| Compound | Space group | System | Theory | Result |
|---|---|---|---|---|
| Na3Co4As4 | I-43m | - | r2SCAN | D_calc 5.51 g/cc; energy relative to competing phases -3 meV atom⁻¹; cohesion energy 3.39 eV atom⁻¹; electronic DOS g(E_F) 0.46 per eV per atom |
| NiVO3 | P-1 | - | r2SCAN+U | ΔE_f -1.98 eV atom⁻¹ |
| LiBiS₂ | Pnma, no. 62 | - | r2SCAN | D_calc 4.90 g/cc; energy relative to competing phases 12 meV atom⁻¹; cohesion energy 3.28 eV atom⁻¹ |
| KBC₅ | Pmm2, no. 25 | start: r²SCAN, carriers: electrons | G0W0 from r2SCAN | electron effective mass m* from single-shot GW along the axis of smallest mass 0.08 m_0; m_e* (G0W0, heaviest direction) 4.49 m_0; assured electron DOS mass m_de from one-shot GW 0.34 m_0; N_v*K* (electrons, G_0W_0) 5.2; assured G₀W₀ conduction-band complexity factor 5.2 |
| (101̄)-oriented Li₄Al₈Nb₃VN₁₆ surface | P2₁, no. 4 | - | r2SCAN | valence band maximum below the vacuum level 4.79 eV |
| Li2Ag4PbBr8 | P-3m1 | - | r2SCAN+rVV10 | bulk modulus B_0 34 GPa |
| NbMo₂Al | Ama2, no. 40 | - | r2SCAN | avg. imaginary dielectric constant from band-to-band transitions (800–2500 nm) 60.5; mean absorption cross section per unit volume of a small sphere in water at wavelengths from 700 to 1350 nm 3.7 μm² per μm³; mean absorption cross section per unit volume of a small sphere in water at wavelengths from 400 to 700 nm 9.2 μm² per μm³ |
| CsV₃O₈ | P2₁/m, no. 11 | - | r2SCAN+U | D_calc 3.88 g/cc; energy relative to competing phases -14 meV atom⁻¹ |